formula	symmetry	system	theory	result
SrCaSn	Pnma	start: r²SCAN	GW (G₀W₀@r2SCAN)	computed energy band gap 0.84 eV
Sc3Zn3O	Fd-3m	-	r2SCAN	E_f -1.24 eV per atom